Calculated properties

[r2SCAN+rVV10] Pb2NaKBr6 [No. 146]: shortest Na–Br bond length = 2.95 angstrom, shortest Pb–Br bond length = 2.99 angstrom, shortest K–Br bond length = 3.16 angstrom
[r²SCAN] Ag2Sr5F12 [No. 12]: average Bader volume of Ag = 18.4 Å3, average Bader volume of Sr = 17.2 Å3, average Bader volume of F = 16.1 Å3
[r²SCAN] AuBa3 [No. 123]: n(Ba 5p) per atom summed over filled states = 6.0, mean energy of the filled barium 5p states measured from the Fermi level = -14.57 eV, n(Au 5d) per atom summed over filled states = 9.8, mean energy of the filled gold 5d states measured from the Fermi level = -4.48 eV
[r²SCAN] Zn6CuCa [No. 123]: interband ε2 at 0.5 eV = 114, interband ε2 at 0.75 eV = 67, interband ε2 at 1 eV = 40, interband ε2 at 1.25 eV = 36, interband ε2 at 1.5 eV = 21, interband ε2 at 2 eV = 8.5
[r²SCAN] Mg3ZrAg4 [P4/mmm]: V/N = 18.5 Å^3/atom
[r²SCAN] perovskite praseodymium scandium oxide: mh* along a = 2.1 m0, hole effective mass along the b axis = 2.5 m0, m*h,∥c = 2.8 m0
[r²SCAN] Mn5V3Zr4 [No. 38]: elastic shear modulus = 57.0 GPa, Young's modulus (Y) = 137 GPa, Poisson's ratio σ = 0.20, mass per unit volume = 6.65 g/cc, incompressibility K = 75.0 GPa, universal anisotropy index A^U = 0.36
[r²SCAN] Mg14CuSb [P-6m2], 121Sb Mössbauer spectrum: isomer shift (IS) at the Sb site relative to InSb = -1.08 mm/s, quadrupolar coupling constant at the Sb nucleus = -3.70 mm/s, Vzz at the Sb nucleus = 8.45 ×10²¹ V/m², EFG asymmetry parameter η at the Sb site = 0.00
[r²SCAN] Hf10Si7 [No. 162]: spectral reflectance R(λ) at 450 nm = 46 %, spectral reflectance R(λ) at 550 nm = 47 %, spectral reflectance R(λ) at 633 nm = 49 %, spectral reflectance R(λ) at 650 nm = 50 %
[r2SCAN+rVV10] BiCaCsCl6 [No. 149]: effective mass of electrons in the (001) plane = 1.4 m0, electron effective mass me* along the c direction = 1.2 m0
[r²SCAN] PaAgLi2S4 [No. 10]: energy above the ground-state hull = 30 meV atom⁻¹, cohesive energy per atom = 4.41 eV atom⁻¹, mass per unit volume = 5.06 g/cc, formation energy with SOC = -1.390 eV atom⁻¹
[r2SCAN+rVV10] ULiBr2Cl4 [No. 5]: formation energy = -1.86 eV atom⁻¹
[r²SCAN] ordered ZrIn0.8Ga0.2 [No. 123]: V/N = 21.3 Å^3/atom
[HSE] PS [P21/c]: theoretical band gap Eg = 3.15 eV
[r2SCAN+rVV10] MnSr2SbSe5 [No. 36]: elastic modulus c44 = 12.5 GPa, elastic modulus c55 = 26.1 GPa, elastic modulus c66 = 19.1 GPa
[r2SCAN+U+rVV10] CrLiNa2Br6 [No. 146]: formation energy = -1.43 eV atom⁻¹
[r²SCAN] Ta5InS8 [No. 12]: volume-normalised absorption cross-section of a small spherical particle in water over 400–700 nm = 12 μm²/μm³, volume-normalised absorption cross-section of a small spherical particle in water over 700–1350 nm = 6.0 μm²/μm³
[r²SCAN] Al4La5 [No. 12] (remark: metallic, and in good metals electrons carry most of the heat): ratio of bulk to shear moduli (K/G) = 1.84, longitudinal speed of sound = 3.75 km s⁻¹, transverse sound velocity = 2.10 km s⁻¹, average sound velocity = 2.34 km s⁻¹, Debye temp. = 229 K, amorphous limit of the lattice thermal conductivity = 0.48 W/(m·K)
[r2SCAN+rVV10] Np3CeCs3S8 [No. 166]: shortest Np–S bond length = 2.79 angstrom, shortest Ce–S bond length = 2.81 angstrom, shortest Cs–S bond length = 3.51 angstrom
[r2SCAN+U] NiNa2O2 [No. 36]: energy above the ground-state hull = 0.0 meV atom⁻¹, mass per unit volume = 3.91 g/cc
[r2SCAN+U] Sr3Ca5Mn7FeO24 [Cm]: formation energy = -2.48 eV atom⁻¹
[r²SCAN] Ni2CaGeN [No. 63]: spontaneous magnetization = 0.12 T, DOS spin polarization at EF = -13 %
[r²SCAN] Ag6Au2Se3S [C2]: mh* (⊥ ab plane) = 0.81 m0, hole effective mass along the b axis = 0.95 m0, mh* along a = 1.1 m0
[r²SCAN] MgBa2B2S6 [No. 12]: average Bader volume of Ba = 26.4 Å3, average Bader volume of Mg = 6.0 Å3, average Bader volume of B = 4.4 Å3, average Bader volume of S = 30.3 Å3